First-principles data

Formula	Space group	Method	Result	lab value
CuFeF6	P312	DFT (r2SCAN)	volume 11.1 Å³/atom	-
Fe-Ir compound FeIr3	Pmm2	r²SCAN with spin-orbit coupling, self-consistent	self-consistent anisotropy constant K in r2SCAN 4.58 MJ/m³; self-consistent anisotropy energy per magnetic atom in r2SCAN 1.577 meV	-
FeTiN2	R-3m	DFT (r2SCAN)	volume 9.5 Å³/atom	-
MnNiAs (manganese nickel arsenide)	Pnma	r²SCAN+rVV10	density 7.63 g/cm³; cohesive energy 4.22 eV/atom; states at Fermi level 0.25 per eV per atom	-
K4RhO5 (potassium rhodium oxide)	I4	hybrid DFT (HSE06)	calculated band gap 2.19 eV	-
MnVF6	R-3	r²SCANh	largest atomic moment 4.20 μB; magnetisation 0.00 T; lead of parallel spins over the best other order -2 meV per magnetic atom	-
β-tellurium(I) iodide	-	r²SCAN+rVV10	formation energy -0.05 eV/atom	TeI (α, P-1): formation enthalpy -7.91 kJ/mol (298.15 K, e.m.f.)
Mn2FePt	Immm	DFT (r2SCAN)	magnetic moment 0.00 μB/atom	-